Calculated properties

Si–N bond-breaking step in wet etching of silicon nitride by aqueous HF in the presence of H3O⁺ (SiH-NH at one corner of a Si4(NH)6 cage cluster, H at the others), direct mechanism without adduct formation, not the lowest-energy route found, 3 extra explicit waters, 1 mol L⁻¹ pre-associated etchant / LC-ωPBE-D3(BJ)/SMD//B3LYP-D4 (remark: this method missed its lab check; ωB97M-V's Si-N barriers are far below those from measured etch rates) / Gibbs free energy barrier at 25 °C (largest rise from the reactants or any preceding minimum) 0.4 kJ/mol
otherwise H-covered Si(001)-2×1, with one Sb atom just under the site, reaction Si2H6(g) → SiH3* + SiH3* (dissociative adsorption) at the two atoms of one dimer (bare Si and bare Si), 2.36 nm² cell / rev-vdW-DF2//r²SCAN+rVV10 (remark: not checked against measurements) / reactant adsorption energy (negative if bound) -0.43 eV / energy of reaction, from isolated reactants to product -1.65 eV
m-zirconium(IV) oxide, N_i center, charge state -1, 3-fold coordinated O site, C1 symmetry / RPBE at r²SCAN's lattice (remark: the structure may be metastable in r2SCAN) / N-O bond distance at the defect site 1.499 Å
reaction cyclo[C(CCH)CCHCHCHCH]* → cyclo[C(C)CCHCHCHCH]* + CH* on Mo(110) precovered with 10.7 O per nm², 1.12 nm² of surface per periodic cell / rev-vdW-DF2 (remark: this method missed its lab check on clean surfaces' barriers; the layer has a lower arrangement that the search missed; the barrier may be too high, as the path starts above the reactants' lowest state; the layer rearranges into a higher form than its reference, and a lower one may exist) / reverse activation barrier from the separately adsorbed products 1.56 eV / ETS(covered) − ETS(clean), both relative to the gas phase 2.12 eV
Mg-doped wurtzite Al0.67Sc0.33N with 12.5% cation substitution and compensating N vacancies on 4.17% of N sites, 0 GPa, one Al26Sc16Mg6N46 quasirandom supercell, spatially uniform +P to −P switching through P6_3/mmc / r²SCAN (remark: not checked against measurements) / E_reversed − E_initial (dopants fixed in place) 14.0 meV per formula unit
gas-phase reaction ScCp2Et → ScCp2 + Et / PBE0-D3(BJ) / Sc-C bond length to the leaving ligand in the reactant 2.206 Å / sum of Wiberg-Mayer bond orders to the leaving ligand 0.70 / relaxed stretching force constant of the bond being broken 153 N/m / Q_Bader(L), L = leaving ligand, reactant geometry -0.57 e / vertical bond dissociation energy, electronic energy only 301 kJ/mol
the reaction Al(CH3CH(CH2)CH3)2Br* → Al(CH3CH(CH2)CH3)Br* + CH3CH(CH2)CH3* on Al-terminated γ-TiAl(110) / rev-vdW-DF2 / breaking Al-C bond distance at the TS 2.56 Å / absolute value of the transition-state imaginary frequency, frozen slab 88 cm-1 / Bader charge on the adsorbate in the transition state (net) -1.20 e / ZPE correction to Ea,fwd -0.02 eV
low-density amorphous InGaZnO4 (5.53 g/cm³), O atom (bonded to 1 In, 1 Ga and 2 Zn; to 1 In, 1 Ga and 1 Zn without the defect; 3.34 Å from the defect) at an O vacancy (charge 0; the missing O was bonded to 2 In and 1 Ga; nearest metals In at 1.5 Å, Ga at 1.7 Å, In at 2.5 Å, Zn at 3.2 Å and In at 3.5 Å) / HSE06 on r²SCAN geometries (remark: such values missed their lab check; a learned potential made the glass; the sign means little, as η is near 1) / ¹⁷O quadrupole coupling C_Q (eQV_zz/h) 2.88 MHz
*SiF3 → *SiF2 + *F on CoSi2(111) (Si-terminated) / harmonic transition-state theory on r²SCAN+rVV10//rev-vdW-DF2 (remark: the same calculation in rev-vdW-DF2 missed its lab check on barriers) / base-10 logarithm of the forward reaction rate constant in s⁻¹ at 200 °C 5.5 / base-10 logarithm of the forward reaction rate constant in s⁻¹ at 300 °C 6.7 / base-10 logarithm of the forward reaction rate constant in s⁻¹ at 400 °C 7.6 / log10 of the reverse reaction rate per site in s⁻¹ at unit coverages and 300 °C 10.8
gas-phase dissociation MoCl(OMe) → Mo(OMe) + Cl / B2GP-PLYP-D3(BJ)//ωB97X-D3(BJ) (remark: not checked against measurements) / bond dissociation energy D_0 4.37 eV
clean Cu(111) surface, one impact of a neutral 25 eV F atom, θi = 0° from the normal, aim point 0.1 Å off the topmost Cu, impact parameter b = 0.10 Å (top Cu) and 1.36 Å (Cu, 2.1 Å deep), T_slab = 0 K, depth = 0 at the topmost host atom, positive downward / r²SCAN molecular dynamics (remark: the pseudopotentials make the closest collision's repulsion too low; one trajectory, not a mean) / depth of the projectile at t = 0.5 fs -2.81 Å / depth of the projectile at t = 4.3 fs -2.18 Å / depth of the projectile at t = 8 fs -1.55 Å / depth of the projectile at t = 12.5 fs -1.01 Å / depth of the projectile at t = 15 fs -1.10 Å / depth of the projectile at t = 21.7 fs -1.72 Å
gold in place of an ruthenium atom in amorphous Ru37Ta37N26, site-averaged / r²SCAN (remark: not checked against measurements; a learned potential made the glass; only 2 sites gave a value) / E_sub (vs. bulk Au and bulk Ru) 0.72 eV
gaseous AlC12H27O3 in the saturated vapor over solid Al2(OtBu)6, molecular crystal, space group P-1, 1 formula unit per primitive cell, hypothetical packing copied from the In analogue, an ordered model of a disordered crystal / r²SCAN-D4//rev-vdW-DF2 (remark: the same calculation in rev-vdW-DF2 missed its lab check on differences between like compounds; melting and decomposition are ignored; this method overstates metal-organics' vapor pressures, on average over tenfold) / mole fraction at the temperature giving a vapor pressure of 1 Torr 1.7e-13
NiSi [Pmmn], (001) top surface, current along [100], single crystal with fully diffuse surfaces, with the a axis shorter than b / r²SCAN + a Boltzmann size-effect model (remark: not checked against measurements; its bulk resistivity comes from a calculation that missed its lab check) / resistivity of a 5 nm wide square wire at 295 K 35.6 μΩ cm / resistivity of a 10 nm wide square wire at 295 K 23.8 μΩ cm / resistivity of a 20 nm wide square wire at 295 K 17.5 μΩ cm
GaN/SiO2 heterostructure formed on the polar surfaces of GaN, Ga atom (bonded to 4 N at 1.88 to 2.29 Å; 2.0 Å from the defect's centre; 5.8 Å into the GaN from the interface at the N face (000-1) of GaN) at interstitial H (charge +1; 4.7 Å into the GaN from the interface at the Ga face (0001) of GaN) in a stack / PBEsol ΔSCF on HSE06 geometries (remark: atoms' shifts narrowly missed their lab check; one small model of the interface) / ΔEB(Ga 2p) relative to the same atom in the defect-free system 1.02 eV / initial-state Ga 2p binding energy shift relative to the same atom in the defect-free structure 1.12 eV / Ga 2p chemical shift due to final-state effects, relative to the same atom in the defect-free system -0.10 eV
CHOH adsorbate on Ir(111) / r²SCAN+rVV10//rev-vdW-DF2 (remark: the same calculation in rev-vdW-DF2 missed its lab check) / formation energy taking CH4(g), H2O(g) and H2(g) as reference states 0.97 eV
amorphous gallium-zinc oxide (5:1 Ga:Zn), Ga atom (bonded to 4 O at 1.85 to 1.89 Å), pristine, quenched model 1 / r²SCAN (remark: such values missed their lab check; a learned potential made the glass) / ⁷¹Ga NMR quadrupolar coupling parameter C_Q -13.9 MHz / quadrupole asymmetry parameter η 0.51
pair of neutral Ru and Cd atoms in vacuum, lowest electronic state found, unrestricted calculation / scalar-relativistic r²SCAN / spin-squared expectation value ⟨S²⟩ at 0.8 Å 2.01 / spin-squared expectation value ⟨S²⟩ at 0.9 Å 2.01 / spin-squared expectation value ⟨S²⟩ at 1 Å 2.01 / spin-squared expectation value ⟨S²⟩ at 1.1 Å 2.06 / spin-squared expectation value ⟨S²⟩ at 1.2 Å 0.44 / spin-squared expectation value ⟨S²⟩ at 1.3 Å 0.00
amorphous phase of In-Ga-Zn-O with 1:3:2 cation stoichiometry, O atom (bonded to 2 Ga and 1 Zn; 3.25 Å from the defect) at an O vacancy (charge 0; the missing O was bonded to 3 Ga; nearest metals Ga at 1.4 Å, Ga at 1.7 Å, Ga at 2.1 Å, Ga at 3.5 Å and Ga at 3.5 Å) / HSE06 on r²SCAN geometries (remark: such values missed their lab check; a learned potential made the glass) / ¹⁷O quadrupole coupling C_Q (eQV_zz/h) 6.19 MHz
bixbyite diindium trioxide [#206], B_In center, In site with C2 symmetry, neutral charge state, off-site B resembling an interstitial-vacancy pair / r²SCAN + T-matrix and Boltzmann transport (remark: this method missed its lab check; rough, as it's largely extrapolated to long waves) / phononic thermal conductivity at 300 K with 1 × 10²¹ defects per cubic centimetre 4.50 W/(m·K)
SiCl2SiCl3* → SiCl3* + SiCl2* on Si-terminated C54-TiSi2(111) / r²SCAN+rVV10//rev-vdW-DF2 (remark: not checked against measurements) / reaction energy with each species adsorbed separately -0.19 eV
indium-doped wurtzite GaN (16.7% of cation sites), single-domain (0001) epitaxial film, 0% biaxial strain, alloy modeled by one Ga40In8N48 SQS / r²SCAN+rVV10 / clamped-ion term e33^(0) -0.86 C m⁻² / e33 − e33^(0), with e33^(0) the clamped-ion term 1.75 C m⁻² / clamped-ion elastic stiffness constant c33 433 GPa
O interstitial in amorphous In-Ga-O (In:Ga = 1:1), at a site where it rests at charge 0 as a peroxide ion, with O bonded to Ga at 1.96 Å, Ga at 2.01 Å, and O bonded to Ga at 1.89 Å / r²SCAN (remark: a learned potential made the glass; not checked against measurements, and a related check on crystals missed; a single hole may be bound too weakly; one site in one model) / effective correlation energy U -0.19 eV
the transition state of the gas-phase abstraction Rh(C2H4)2(acac) + CH3 → Rh(CH3C(O)CHC(CH2)O)(C2H4)2 + CH4, doublet path; acac: acetylacetonate / ωB97X-D3(BJ) / absolute frequency of the imaginary mode 1657 cm-1 / Hirshfeld charge of the first reactant fragment -0.02 e / sum of atomic spin populations over the first reactant 0.46